Calculated properties

According to DFT-PBEsol, the (11-20) surface of MgFeO2 (space group R-3m) (7.4 Å film) has a vacuum work function of 3.35 eV.
At the HSE06@PBE level, a sheet of BiAsN2F2 (space group C2/c) (1 layer) shows a theoretical band gap of 3.32 eV.
At the vdW-DF-cx level, neutral Ta on the Mo site (Ta_{Mo}) (site 1 of 2) in Mo3TaS8 (space group P-6m2, No. 187) (36-atom supercell) shows an electronic density of states near the Fermi level (within about 0.4 eV) of 0.254 states/eV per atom.
At the r2SCAN+rVV10 level, neutral interstitial H (H_{i}) in CdI2-type ferrous iodide (in the iodine-rich limit, using a cell of 24 atoms) (remark: doubtful: it includes the strain energy of another functional's geometry) shows a ΔEf of 0.77 eV.
According to r2SCAN+D3(BJ), a (11-20) slab of AlIn2P2As (space group P3m1, No. 156) (8.3 Å thin film) has an ionization energy of 5.57 eV.
According to MACE-MPA-0 (machine-learned potential), CoFe2Mo3B3 (space group Amm2, No. 38) has a heat of formation of -0.36 eV atom⁻¹.
At the DFT-PBEsol level, neutral Pb on the Se site (Pb_{Se}) in PbLi4Se2I2 (space group P4/mmm, No. 123) (36-atom supercell) shows a total spin magnetic moment of the cell of 2 μ_B and a maximum local spin moment of 0.326 μ_B.
At the DFT-PBE level, a (11-20) slab of sodium lanthanum oxide (NaLaO2) (space group R-3m, No. 166) (7.2 Å thin film) shows an ionization energy of 3.71 eV.
According to DFT-r2SCAN, a neutral La vacancy defect (Vac_{La}) in LaB4C2 (space group P4/mmm, No. 123) (28-atom supercell) has an electronic density of states near the Fermi level (within about 0.4 eV) of 0.226 states/eV per atom.
At the DFT-r2SCAN level, a slab model of the (001) surface of MoW2 (thickness ~14 Å, Ta replacing the outermost W atoms) shows a vacuum work function of 4.13 eV.
According to DFT-PBEsol, NaAs (space group P212121) has a theoretical band gap of 0.56 eV.
According to DFT-r2SCAN, HfCaO2Te (space group I4mm, No. 107) has a theoretical band gap of 0.35 eV.
At the PBE+D3(BJ) level, a (100) slab of AlGa2SbAs2 (space group Imm2, No. 44) (8.3 Å thin film) shows an electron affinity χ of 4.02 eV.
At the DFT-PBE level, a 2D sheet of SnZrHfS6 shows an average nearest-neighbor distance of 2.568 Å, a thickness t measured between outermost atomic centres of 2.924 Å, an a of 6.382 Å, an avg. distance from Hf to its 6 NNs of 2.561 Å and an avg. distance from Sn to its 6 NNs of 2.596 Å.
At the PBE+D3(BJ) level, 1T-HfSe2 (space group P-3m1) shows a bulk modulus of 36 GPa.
At the DFT (LDA) level, La incorporated on the Bi sublattice (La_{Bi}) (site 2 of 2) in SnBi2PbO6 (space group R3, No. 146) (on 1 of 8 sublattice sites) shows a ΔE_sub of -5.72 eV.
At the DFT-PBEsol level, a (10-10) slab of tungsten mononitride (WN) (space group P6_3/mmc, No. 194) (9.8 Å thin film) shows a theoretical band gap of 0.00 eV.
According to DFT-r2SCAN, Hf substituting for V (site 2 of 2) in a sheet of V2MoO8 (1 in 6) (remark: doubtful) has an electron affinity χ of 7.48 eV.
According to DFT (LDA), Ga3AlN2AsP (space group Cm) has a ρ of 5.008 g/cc, an average nearest-neighbor distance of 2.069 Å, an a of 7.051 Å, a unit-cell parameter b of 7.017 Å, a c of 4.961 Å and a β angle of the conventional unit cell of 90.07 deg.
According to SevenNet-0 (machine-learned potential), a (110) slab of OsMnVZr (space group F-43m, No. 216) (8.8 Å thin film) has a surface energy γ of 1.64 J/m2.
At the DFT (LDA) level, Ge2BiSbTe5 (space group Cm, No. 8) (remark: doubtful: the gap is so narrow that the bands may be crossed or inverted) shows a theoretical minimum direct band gap of 0.279 eV.
According to DFT-PBE, a neutral C vacancy defect (Vac_{C}) in alpha-ditantalum carbide (space group P-3m1, No. 164) (in the carbon-rich limit, using a cell of 27 atoms) (remark: doubtful: it includes the strain energy of another functional's geometry) has a ΔEf of 3.11 eV.
At the DFT-PBE level, a (010) slab of monoclinic cupric fluoride (space group P2_1/c, No. 14) (4.6 Å thin film) (remark: doubtful) shows an electronic density of states near the Fermi level (within about 0.2 eV) of 1.222 states/eV per atom.
According to TPSS, Ta2HfC3 (space group I4/mmm, No. 139) (remark: doubtful: it includes the strain energy of another functional's geometry) has a heat of formation of -0.86 eV atom⁻¹.
According to DFT-PBE, VNbTaN3 (space group P3m1, No. 156) has an electronic density of states near the Fermi level (within about 0.4 eV) of 0.151 states/eV per atom.
According to PET-MAD-S 1.6 (machine-learned potential), a (100) slab of Al2InP3 (space group Imm2, No. 44) (4.0 Å thin film) has a surface energy γ of 0.72 J/m2.
At the DFT-r2SCAN level, a (001) slab of B20 chromium monosilicide (9.1 Å thin film) (remark: doubtful) shows an electronic density of states near the Fermi level (within about 0.2 eV) of 0.931 states/eV per atom.
According to DFT (LDA), a 2D sheet of bismuth trisulfide (Bi2S3) (space group R-3m, No. 166) (1L) has an ionization energy of 6.59 eV.
According to optB88-vdW, a 2D sheet of WTaS4 (space group Cm, No. 8) (2-layer-thick film) has an energy of cleavage of 0.50 J/m2.
According to DFT-PBE, a (11-20) slab of GaAlP2 (space group P3m1, No. 156) (3.9 Å thin film) has an average nearest-neighbor distance of 2.306 Å, a slab thickness between the outermost nuclei of 2.302 Å and a minimum atomic pair distance r_min of 2.303 Å.
At the RPBE level, Ga incorporated on the Zn sublattice (Ga_{Zn}) (site 2 of 2) in Zn3CdS2Te2 (space group Cmm2, No. 35) (16.7% Ga doping, -2% biaxial strain in the (010) plane ({100} in the parent tetragonal cell)) shows a theoretical width of the largest electronic gap close to EF of 0.377 eV and a theoretical ε(lowest unoccupied) − ε(highest occupied) of 0.000 eV.
According to DFT-r2SCAN, neutral Sn on the Si site (Sn_{Si}) (next to 3 Ge and 1 Si) in Si2GeSn (space group P3m1, No. 156) (32-atom supercell) has an avg. 1NN radial relaxation around the defect (+ outward, − inward) of 0.144 Å and a maximum host-atom displacement of 0.158 Å.